Calculated properties

According to r2SCAN+rVV10, the short-circuited W(110)/Pca2_1-ZrO2(001)/W(110) heterostructure (8 cation planes thick, bcc W strained to fit the film, abrupt single-domain model, polarization counted from cubic fluorite, with 1/2 H added for each outermost cation at its top interface, polarized away from the top interface) (remark: the same calculation in HSE06 missed its lab check) has an n-type Schottky barrier with polarisation pointing away from the interface of 1.56 eV, a Φ_n (P pointing toward the interface) of 1.92 eV, a hole Schottky barrier height with polarization pointing away from the interface of 2.86 eV and a φ_Bp at the interface where P points from the film into the electrode of 2.50 eV.
At the LDA on r2SCAN+rVV10 geometries level, a shorted capacitor of tetragonal (P4mm) PbTiO3 (001) between O-ended IrO2(110) electrodes (11 cation planes thick, ending in PbO, rutile IrO2 strained to fit the film, single domain) (remark: the same calculation in HSE06 missed its lab check; an electrode reconstructed; an interface reacted) shows an n-type Schottky barrier with polarisation pointing away from the interface of 1.03 eV, a Φ_n (P pointing toward the interface) of 0.69 eV, a hole Schottky barrier height with polarization pointing away from the interface of 0.59 eV and a φ_Bp at the interface where P points from the film into the electrode of 0.93 eV.